First-principles data

Compound  Space group  System  Method  Density of states within about 0.2 eV of the Fermi level [states/eV per atom]
Ge2SiC(11-20) slab  P3m1  5.4 Å film  DFT (PBE)  0.597
hcp Re  P63/mmc  (11-20) surface, 6.9 Å film  DFT (PBEsol)  0.906